At the DFT-HSE06 level, the (10-10) facet of Zr2Ga (P6_3/mmc) (film thickness 16.7 Å) (remark: doubtful: it includes the strain energy of another functional's geometry) shows an E_surf of 2.12 J m⁻².

At the WC level, the (010) facet of Cu2SnTe3 (Imm2) (film thickness 6.4 Å) shows an ionisation energy of 4.62 eV.

At the DFT-HSE06 level, the (110) facet of Pb2CdSeTe2 (C2/m) (film thickness 8.3 Å) shows an E_surf of 0.14 J m⁻².

According to DFT-PBEsol, Pd4Hg3 (Immm) has a K0 of 152 GPa.